transition-state theory on RPBE with r²SCAN+rVV10's prefactor gives a single In adatom on the Cu(110) surface (remark: the same calculation in r2SCAN+rVV10 missed its lab check on barriers; the prefactor is assumed, and may be tenfold off) an exchange rate per path with a surface atom at 25 °C of 3.7e+07 s⁻¹, an exchange rate per path with a surface atom at 100 °C of 3.1e+08 s⁻¹, an exchange rate per path with a surface atom at 250 °C of 3.5e+09 s⁻¹ and an exchange rate per path with a surface atom at 400 °C of 1.4e+10 s⁻¹.
transition-state theory on PBEsol predicts that a single Co adatom on Ru(0001) with Pb in a quarter of its top layer (remark: not checked against measurements; a lower site may have been missed; the adatom is metastable, as it's lower once it enters or rearranges the surface; the added element's arrangement is assumed; the prefactor is assumed, and may be tenfold off) has an exchange rate per path with a surface atom at 25 °C of 3.1e-07 s⁻¹, an exchange rate per path with a surface atom at 100 °C of 0.0024 s⁻¹, an exchange rate per path with a surface atom at 250 °C of 67 s⁻¹ and an exchange rate per path with a surface atom at 400 °C of 19000 s⁻¹.
transition-state theory on RPBE with r²SCAN+rVV10's prefactor predicts that a single V adatom on the W(100) surface (remark: the same calculation in r2SCAN+rVV10 missed its lab check on barriers; the prefactor is assumed, and may be tenfold off) has an exchange rate per path with a surface atom at 25 °C of 3.3e-23 s⁻¹, an exchange rate per path with a surface atom at 100 °C of 4.3e-16 s⁻¹, an exchange rate per path with a surface atom at 250 °C of 5.5e-08 s⁻¹ and an exchange rate per path with a surface atom at 400 °C of 0.0017 s⁻¹.
transition-state theory on r²SCAN+rVV10 predicts that a single Co adatom on Mg(0001) (remark: this method missed its lab check on barriers; the search for paths was incomplete; the prefactor is assumed, and may be tenfold off) has an exchange rate per path with a surface atom at 25 °C of 14 s⁻¹, an exchange rate per path with a surface atom at 100 °C of 2500 s⁻¹, an exchange rate per path with a surface atom at 250 °C of 920000 s⁻¹ and an exchange rate per path with a surface atom at 400 °C of 2.5e+07 s⁻¹.
transition-state theory on PBEsol gives a single Mg adatom on Pd(100) (remark: the same calculation in r2SCAN+rVV10 missed its lab check on barriers; the prefactor is assumed, and may be tenfold off) an exchange rate per path with a surface atom at 25 °C of 1.7e-07 s⁻¹, an exchange rate per path with a surface atom at 100 °C of 0.0014 s⁻¹, an exchange rate per path with a surface atom at 250 °C of 40 s⁻¹ and an exchange rate per path with a surface atom at 400 °C of 12000 s⁻¹.
transition-state theory on PBEsol with r²SCAN+rVV10's prefactor predicts that a single Si adatom on the Al(100) surface (remark: the same calculation in r2SCAN+rVV10 missed its lab check on barriers; may be too low, as the atom has already sunk at this saddle; the prefactor is assumed, and may be tenfold off) has an exchange rate per path with a surface atom at 25 °C of 1.9e+06 s⁻¹, an exchange rate per path with a surface atom at 100 °C of 3.7e+07 s⁻¹, an exchange rate per path with a surface atom at 250 °C of 1.1e+09 s⁻¹ and an exchange rate per path with a surface atom at 400 °C of 7.2e+09 s⁻¹.